## Zn4C [Pm-3m]
vdW-DF-cx results
electronic density of states near the Fermi level (within about 0.2 eV): 0.318 states/eV per atom
GH: 27.44 GPa
Hill-averaged Young's modulus: 75.79 GPa
elastic stiffness coefficient c11: 129.8 GPa
elastic stiffness coefficient c12: 94.24 GPa
elastic stiffness coefficient c44: 36.69 GPa

## C4H20Cl6Ir2O6 [P-1]
r²SCAN+D3(BJ) results
remark: doubtful
electron effective mass m*: 3.98 m0

## SrCaAg2AsP [P-3m1], +1.5% biaxial strain in the (0001) plane
HSE results
εzz (z normal to the (0001) plane): -1.050 %

## HfZr4In [P4/mmm]
PET-OMat-S (machine-learned potential) results
remark: without LO-TO splitting
ω_max(Γ): 166 1/cm